DFT results

r2SCAN gives an O vacancy (charge +2) in glassy InGaZnO4 (remark: not checked against measurements; a learned potential made the glass; without the cell's charged background, about 0.2 eV higher per unit of positive charge; with the core hole its sign may differ; some sites include a lasting rearrangement of the glass) an initial-state O 1s ⟨E_B(with defect) − E_B(without defect)⟩ over the same O atoms within 4 Å of the defect (average of 64 sites) of 0.19 eV, an initial-state O 1s BE shift (avg. over O within 4 Å of the defect vs. same atoms without it, min. of 64 sites) of -0.18 eV and an initial-state chemical shift of the O 1s binding energy (average for neighbouring O atoms up to 4 Å from the defect, relative to their own defect-free values, upper end of the range over 64 sites) of 0.44 eV.